Computed values

r²SCAN predicts that an O atom (bonded to 1 In and 2 Ga; 4.00 Å from the defect) at an O vacancy holding one H (charge +1; as H on metal; the missing O was bonded to 3 Ga; nearest metals Ga at 2.0 Å, Ga at 2.1 Å, Ga at 2.2 Å, In at 3.5 Å and In at 3.7 Å) in a-In-Ga-O (cation ratio In:Ga = 1:5) (remark: such values missed their lab check; a learned potential made the glass) has a quadrupole coupling C_Q of ¹⁷O of 4.88 MHz and a field-gradient asymmetry η of 0.17.
r²SCAN predicts that an O atom (bonded to 1 In, 1 Ga and 1 Zn; 3.43 Å from the defect) at an O vacancy (charge 0; the missing O was bonded to 1 In and 2 Ga; nearest metals Ga at 1.5 Å, Ga at 1.7 Å, In at 2.7 Å, Ga at 3.3 Å and Zn at 3.6 Å) in amorphous 3:2:1 indium-gallium-zinc oxide (remark: such values missed their lab check; a learned potential made the glass) has a quadrupole coupling C_Q of ¹⁷O of 4.15 MHz and a field-gradient asymmetry η of 0.85.